| formula | symmetry | system | theory | result | measured |
|---|---|---|---|---|---|
| Ba2Au3Sn4As | P-4m2 | - | r2SCAN+SOC | mean density of states in a window of roughly ±0.4 eV centred on E<sub>F</sub> 0.376 states/eV per atom | - |
| Mo3Se4 | R-3 | C substituting for Se (3-fold site), 1 in 16 | HISS | calculated width of the largest electronic gap close to E<sub>F</sub> 1.018 eV; calculated energy of the lowest unoccupied state relative to the highest occupied state 0.300 eV | undoped Mo3Se4 (Chevrel phase, R-3): band gap = 0 eV (a metal, no gap) |
| SrO<sub>3</sub> | #41 | (100) surface plane, 17.6 Å film | DFT-PBEsol | CBM depth below vacuum 1.86 eV | - |
| Pt7Cu5 | C2/m | (010) surface, 4.0 Å film | DFT-PBEsol | mean density of states in a window of roughly ±0.2 eV centred on E<sub>F</sub> 1.203 states/eV per atom | - |
| lacunar spinel V<sub>4</sub>GaS<sub>8</sub> | #216 | (001) surface plane, 14.3 Å film | DFT-PBEsol | surface formation energy 0.43 J m-2 | - |
| Mg<sub>2</sub>Zn<sub>4</sub>S<sub>5</sub>Te | #143 | aluminum-on-magnesium substitution (4-fold site), 1 in 6 | vdW-DF-cx | calculated width of the largest electronic gap close to E<sub>F</sub> 2.297 eV; calculated energy of the lowest unoccupied state relative to the highest occupied state 0.000 eV | - |
| Zr<sub>2</sub>TaSeS<sub>4</sub>Te | #8 | - | HSE06+D3(BJ) | volume per atom 21.8 Å^3/atom | - |
| Ba<sub>2</sub>TiS<sub>3</sub>Se | #71 | (010) surface plane, 12.2 Å film | DFT-r2SCAN | mean nearest-neighbour (NN) spacing 2.642 Å; separation of the film's two opposite outermost atomic planes 10.44 Å; shortest interatomic distance 2.381 Å | - |